{"compound": "exchange reaction ScBr₃(g) + SiF₄(g) → ScBr₂F(g) + SiBrF₃(g)", "method": "transition-state theory with Eckart tunneling on r²SCAN-D4//ωB97X-D3(BJ)", "remark": "not checked against measurements; part of the path wasn't followed, so the barrier may be higher", "log10 rate constant (cm3 molecule-1 s-1, 100 °C, high-P limit)": -15.6, "log10 rate constant (cm3 molecule-1 s-1, 200 °C, high-P limit)": -15.3, "log10 rate constant (cm3 molecule-1 s-1, 300 °C, high-P limit)": -15.1, "log10 rate constant (cm3 molecule-1 s-1, 400 °C, high-P limit)": -14.9}
{"compound": "gas-phase abstraction Cu(P(CH3)3)(acac) + O → Cu(P(CH2)(CH3)2)(acac) + OH", "system": "acac: acetylacetonate", "method": "transition-state theory with Eckart tunneling on PW6B95-D3(BJ)//ωB97X-D3(BJ)", "remark": "not checked against measurements; in ωB97M-V at 300 °C it's limited by collisions, so only an upper bound; overstated, as the saddle lies below the reactants; the pair may be trapped as a complex", "log10 rate constant (cm3 molecule-1 s-1, 100 °C, high-P limit)": -9.2, "log10 rate constant (cm3 molecule-1 s-1, 200 °C, high-P limit)": -9.2, "log10 rate constant (cm3 molecule-1 s-1, 300 °C, high-P limit)": -9.2, "log10 rate constant (cm3 molecule-1 s-1, 400 °C, high-P limit)": -9.1}
{"compound": "exchange reaction InHF₂(g) + SiH₄(g) → InH₂F(g) + SiH₃F(g)", "method": "transition-state theory with Eckart tunneling on ωB97M-V//ωB97X-D3(BJ)", "remark": "not checked against measurements; overstated, as the saddle lies below the reactants", "log10 rate constant (cm3 molecule-1 s-1, 100 °C, high-P limit)": -13.6, "log10 rate constant (cm3 molecule-1 s-1, 200 °C, high-P limit)": -13.5, "log10 rate constant (cm3 molecule-1 s-1, 300 °C, high-P limit)": -13.3, "log10 rate constant (cm3 molecule-1 s-1, 400 °C, high-P limit)": -13.2}
{"compound": "the gas-phase protolysis Ta(CH3)2Cl2I + HI → Ta(CH3)Cl2I2 + CH4", "method": "transition-state theory with Eckart tunneling on ωB97M-V//ωB97X-D3(BJ)", "remark": "this method missed its lab check on rates", "log10 rate constant (cm3 molecule-1 s-1, 100 °C, high-P limit)": -20.7, "log10 rate constant (cm3 molecule-1 s-1, 200 °C, high-P limit)": -19.4, "log10 rate constant (cm3 molecule-1 s-1, 300 °C, high-P limit)": -18.4, "log10 rate constant (cm3 molecule-1 s-1, 400 °C, high-P limit)": -17.7}
{"compound": "gas-phase Ru(cod)(CO)₂ + SiH₂Cl₂ oxidative addition yielding RuH(SiHCl₂)(cod)(CO)₂", "system": "cod: 1,5-cyclooctadiene", "method": "transition-state theory with Eckart tunneling on ωB97M-V//ωB97X-D3(BJ)", "remark": "this method missed its lab check on rates; overstated, as the saddle lies below the reactants; may be far slower at low pressure", "log10 rate constant (cm3 molecule-1 s-1, 100 °C, high-P limit)": -13.5, "log10 rate constant (cm3 molecule-1 s-1, 200 °C, high-P limit)": -13.9, "log10 rate constant (cm3 molecule-1 s-1, 300 °C, high-P limit)": -14.2, "log10 rate constant (cm3 molecule-1 s-1, 400 °C, high-P limit)": -14.3}
{"compound": "the gas-phase protolysis Rh(NH2)F5 + NH3 → Rh(NH2)2F4 + HF", "method": "transition-state theory with Eckart tunneling on PBE0-D3(BJ)//ωB97X-D3(BJ)", "remark": "the same calculation in ωB97M-V missed its lab check on rates; spin-contaminated; needs a change of spin, so may be far slower; another path, which needs no crossing of spins, may set the rate; overstated, as the saddle lies below the reactants", "common logarithm of the quartet-path rate coefficient (cm³ molec⁻¹ s⁻¹) in the high-pressure limit (HPL) at 100 °C": -11.3, "common logarithm of the quartet-path rate coefficient (cm³ molec⁻¹ s⁻¹) in the high-pressure limit (HPL) at 200 °C": -11.5, "common logarithm of the quartet-path rate coefficient (cm³ molec⁻¹ s⁻¹) in the high-pressure limit (HPL) at 300 °C": -11.6, "common logarithm of the quartet-path rate coefficient (cm³ molec⁻¹ s⁻¹) in the high-pressure limit (HPL) at 400 °C": -11.6}
{"compound": "the gas-phase protolysis Ti(CH3)Cl3 + CH3CH(CH3)OH → Ti(CH3CH(CH3)O)Cl3 + CH4", "method": "transition-state theory with Eckart tunneling on r²SCAN-D4//ωB97X-D3(BJ)", "remark": "the same calculation in ωB97M-V missed its lab check on rates", "log10 rate constant (cm3 molecule-1 s-1, 100 °C, high-P limit)": -17.0, "log10 rate constant (cm3 molecule-1 s-1, 200 °C, high-P limit)": -16.8, "log10 rate constant (cm3 molecule-1 s-1, 300 °C, high-P limit)": -16.7, "log10 rate constant (cm3 molecule-1 s-1, 400 °C, high-P limit)": -16.5}
{"compound": "the gas-phase oxidative addition Ru(Me-amd)2(CO) + CH3CH2I → Ru(Me-amd)2(C2H5)I(CO)", "system": "Me-amd: N,N'-dimethylacetamidinate", "method": "transition-state theory with Eckart tunneling on PBE0-D3(BJ)//ωB97X-D3(BJ)", "remark": "the same calculation in ωB97M-V missed its lab check on rates; may be far slower at low pressure; backside and radical paths weren't searched", "log10 rate constant (cm3 molecule-1 s-1, 100 °C, high-P limit)": -24.5, "log10 rate constant (cm3 molecule-1 s-1, 200 °C, high-P limit)": -22.7, "log10 rate constant (cm3 molecule-1 s-1, 300 °C, high-P limit)": -21.5, "log10 rate constant (cm3 molecule-1 s-1, 400 °C, high-P limit)": -20.6}
{"compound": "the gas-phase abstraction Ru(acac)3 + CH3 → Ru(CH3C(O)CHC(CH2)O)(acac)2 + CH4", "system": "acac: acetylacetonate", "method": "transition-state theory with Eckart tunneling on r²SCAN-D4//ωB97X-D3(BJ)", "remark": "not checked against measurements", "log10 rate constant (cm3 molecule-1 s-1, 100 °C, high-P limit)": -15.6, "log10 rate constant (cm3 molecule-1 s-1, 200 °C, high-P limit)": -15.3, "log10 rate constant (cm3 molecule-1 s-1, 300 °C, high-P limit)": -15.0, "log10 rate constant (cm3 molecule-1 s-1, 400 °C, high-P limit)": -14.7}
{"compound": "exchange reaction MoH(O)₂F(g) + SiH₄(g) → MoH₂(O)₂(g) + SiH₃F(g)", "method": "transition-state theory with Eckart tunneling on r²SCAN-D4//ωB97X-D3(BJ)", "remark": "not checked against measurements", "log10 rate constant (cm3 molecule-1 s-1, 100 °C, high-P limit)": -22.4, "log10 rate constant (cm3 molecule-1 s-1, 200 °C, high-P limit)": -20.5, "log10 rate constant (cm3 molecule-1 s-1, 300 °C, high-P limit)": -19.2, "log10 rate constant (cm3 molecule-1 s-1, 400 °C, high-P limit)": -18.3}
{"compound": "the gas-phase protolysis TiBr2I2 + HI → TiBrI3 + HBr", "method": "transition-state theory with Eckart tunneling on r²SCAN-D4//ωB97X-D3(BJ)", "remark": "the same calculation in ωB97M-V missed its lab check on rates", "log10 rate constant (cm3 molecule-1 s-1, 100 °C, high-P limit)": -20.7, "log10 rate constant (cm3 molecule-1 s-1, 200 °C, high-P limit)": -19.1, "log10 rate constant (cm3 molecule-1 s-1, 300 °C, high-P limit)": -18.0, "log10 rate constant (cm3 molecule-1 s-1, 400 °C, high-P limit)": -17.2}
{"compound": "gas-phase ligand exchange B(CH3)3 + Si(CH3)3(N(CH3)2) → B(CH3)2(N(CH3)2) + Si(CH3)4", "method": "transition-state theory with Eckart tunneling on PBE0-D3(BJ)//ωB97X-D3(BJ)", "remark": "not checked against measurements", "log10 rate constant (cm3 molecule-1 s-1, 100 °C, high-P limit)": -37.3, "log10 rate constant (cm3 molecule-1 s-1, 200 °C, high-P limit)": -33.0, "log10 rate constant (cm3 molecule-1 s-1, 300 °C, high-P limit)": -30.1, "log10 rate constant (cm3 molecule-1 s-1, 400 °C, high-P limit)": -28.1}
{"compound": "gas-phase CH₃CH₂I activation by IrCl(CO)₂ through oxidative addition to yield Ir(C₂H₅)ClI(CO)₂", "method": "transition-state theory with Eckart tunneling on PW6B95-D3(BJ)//ωB97X-D3(BJ)", "remark": "the same calculation in ωB97M-V missed its lab check on rates; may be far slower at low pressure; backside and radical paths weren't searched", "log10 rate constant (cm3 molecule-1 s-1, 100 °C, high-P limit)": -16.1, "log10 rate constant (cm3 molecule-1 s-1, 200 °C, high-P limit)": -15.9, "log10 rate constant (cm3 molecule-1 s-1, 300 °C, high-P limit)": -15.8, "log10 rate constant (cm3 molecule-1 s-1, 400 °C, high-P limit)": -15.6}
{"compound": "gas-phase protolysis Rh(EtCp)(CO)2 + HCOOH → Rh(HCOO)(CO)₂ + EtCpH", "system": "EtCpH: 1-ethylcyclopentadiene", "method": "transition-state theory with Eckart tunneling on r²SCAN-D4//ωB97X-D3(BJ)", "remark": "the same calculation in ωB97M-V missed its lab check on rates; part of the path wasn't followed, so the barrier may be higher", "log10 rate constant (cm3 molecule-1 s-1, 100 °C, high-P limit)": -24.6, "log10 rate constant (cm3 molecule-1 s-1, 200 °C, high-P limit)": -22.6, "log10 rate constant (cm3 molecule-1 s-1, 300 °C, high-P limit)": -21.3, "log10 rate constant (cm3 molecule-1 s-1, 400 °C, high-P limit)": -20.3}
{"compound": "the gas-phase protolysis Hf(OH)I3 + H2O → Hf(OH)2I2 + HI", "method": "transition-state theory with Eckart tunneling on PBE0-D3(BJ)//ωB97X-D3(BJ)", "remark": "the same calculation in ωB97M-V missed its lab check on rates", "log10 rate constant (cm3 molecule-1 s-1, 100 °C, high-P limit)": -16.3, "log10 rate constant (cm3 molecule-1 s-1, 200 °C, high-P limit)": -15.5, "log10 rate constant (cm3 molecule-1 s-1, 300 °C, high-P limit)": -15.0, "log10 rate constant (cm3 molecule-1 s-1, 400 °C, high-P limit)": -14.6}
{"compound": "homogeneous gas-phase protolytic reaction between TaHBr₄ and H₂ producing TaH₂Br₃ and HBr", "method": "transition-state theory with Eckart tunneling on ωB97M-V//ωB97X-D3(BJ)", "remark": "this method missed its lab check on rates", "log10 rate constant (cm3 molecule-1 s-1, 100 °C, high-P limit)": -29.4, "log10 rate constant (cm3 molecule-1 s-1, 200 °C, high-P limit)": -25.6, "log10 rate constant (cm3 molecule-1 s-1, 300 °C, high-P limit)": -23.1, "log10 rate constant (cm3 molecule-1 s-1, 400 °C, high-P limit)": -21.4}
{"compound": "gas-phase ligand exchange Ti(N(CH3)2)3Cp + AlCl3 → Ti(N(CH3)2)2CpCl + Al(N(CH3)2)Cl2", "method": "transition-state theory with Eckart tunneling on PW6B95-D3(BJ)//ωB97X-D3(BJ)", "remark": "not checked against measurements; in ωB97M-V at 300 °C it's limited by collisions, so only an upper bound; overstated, as the saddle lies below the reactants", "log10 rate constant (cm3 molecule-1 s-1, 100 °C, high-P limit)": -9.6, "log10 rate constant (cm3 molecule-1 s-1, 200 °C, high-P limit)": -9.6, "log10 rate constant (cm3 molecule-1 s-1, 300 °C, high-P limit)": -9.5, "log10 rate constant (cm3 molecule-1 s-1, 400 °C, high-P limit)": -9.5}
{"compound": "exchange reaction SiH₂ClCH₃(g) + SiH₄(g) → SiH₃Cl(g) + SiH₃CH₃(g)", "method": "transition-state theory with Eckart tunneling on ωB97M-V//ωB97X-D3(BJ)", "remark": "not checked against measurements", "log10 rate constant (cm3 molecule-1 s-1, 100 °C, high-P limit)": -52.0, "log10 rate constant (cm3 molecule-1 s-1, 200 °C, high-P limit)": -43.9, "log10 rate constant (cm3 molecule-1 s-1, 300 °C, high-P limit)": -38.6, "log10 rate constant (cm3 molecule-1 s-1, 400 °C, high-P limit)": -34.9}
{"compound": "gas-phase protolysis Cu(acac)2 + (CH3)2NNH2 → Cu(CH3N(CH3)NH)(acac) + Hacac", "system": "Hacac: acetylacetone (enol), acac: acetylacetonate", "method": "transition-state theory with Eckart tunneling on ωB97M-V//ωB97X-D3(BJ)", "remark": "this method missed its lab check on rates", "log10 rate constant (cm3 molecule-1 s-1, 100 °C, high-P limit)": -21.5, "log10 rate constant (cm3 molecule-1 s-1, 200 °C, high-P limit)": -20.2, "log10 rate constant (cm3 molecule-1 s-1, 300 °C, high-P limit)": -19.3, "log10 rate constant (cm3 molecule-1 s-1, 400 °C, high-P limit)": -18.6}
{"compound": "insertion reaction SiHCl₃ + SiHCl → SiHCl₂SiHCl₂ in the gas phase", "method": "transition-state theory with Eckart tunneling on CCSD(T)//ωB97X-D3(BJ)", "remark": "the same calculation in ωB97M-V missed its lab check on rates; may be far slower at low pressure", "log10 rate constant (cm3 molecule-1 s-1, 100 °C, high-P limit)": -17.2, "log10 rate constant (cm3 molecule-1 s-1, 200 °C, high-P limit)": -16.6, "log10 rate constant (cm3 molecule-1 s-1, 300 °C, high-P limit)": -16.2, "log10 rate constant (cm3 molecule-1 s-1, 400 °C, high-P limit)": -15.9}
{"compound": "gas-phase ligand exchange MoO2(acac)2 + Al(CH3)2Cl → MoO2(acac)Cl + Al(acac)(CH3)2", "system": "acac: acetylacetonate", "method": "transition-state theory with Eckart tunneling on PBE0-D3(BJ)//ωB97X-D3(BJ)", "remark": "not checked against measurements; overstated, as the saddle lies below the reactants", "log10 rate constant (cm3 molecule-1 s-1, 100 °C, high-P limit)": -9.6, "log10 rate constant (cm3 molecule-1 s-1, 200 °C, high-P limit)": -9.7, "log10 rate constant (cm3 molecule-1 s-1, 300 °C, high-P limit)": -10.4, "log10 rate constant (cm3 molecule-1 s-1, 400 °C, high-P limit)": -11.1}
{"compound": "homogeneous gas reaction GeCl₂ + SiCl₃ → GeCl + SiCl₄ (abstraction route)", "method": "transition-state theory with Eckart tunneling on r²SCAN-D4//ωB97X-D3(BJ)", "remark": "overstated, as the saddle lies below the reactants", "log10 rate constant (cm3 molecule-1 s-1, 100 °C, high-P limit)": -10.8, "log10 rate constant (cm3 molecule-1 s-1, 200 °C, high-P limit)": -11.7, "log10 rate constant (cm3 molecule-1 s-1, 300 °C, high-P limit)": -12.3, "log10 rate constant (cm3 molecule-1 s-1, 400 °C, high-P limit)": -12.6}
{"compound": "exchange reaction SnHCl₃(g) + BH₃(g) → SnH₂Cl₂(g) + BH₂Cl(g)", "method": "transition-state theory with Eckart tunneling on PBE0-D3(BJ)//ωB97X-D3(BJ)", "remark": "not checked against measurements; overstated, as the saddle lies below the reactants", "log10 rate constant (cm3 molecule-1 s-1, 100 °C, high-P limit)": -11.8, "log10 rate constant (cm3 molecule-1 s-1, 200 °C, high-P limit)": -12.1, "log10 rate constant (cm3 molecule-1 s-1, 300 °C, high-P limit)": -12.2, "log10 rate constant (cm3 molecule-1 s-1, 400 °C, high-P limit)": -12.3}
{"compound": "homogeneous gas reaction SnCl₂ + CH₃ → SnCl + CH₃Cl (abstraction route)", "method": "transition-state theory with Eckart tunneling on r²SCAN-D4//ωB97X-D3(BJ)", "log10 rate constant (cm3 molecule-1 s-1, 100 °C, high-P limit)": -19.8, "log10 rate constant (cm3 molecule-1 s-1, 200 °C, high-P limit)": -18.2, "log10 rate constant (cm3 molecule-1 s-1, 300 °C, high-P limit)": -17.2, "log10 rate constant (cm3 molecule-1 s-1, 400 °C, high-P limit)": -16.4}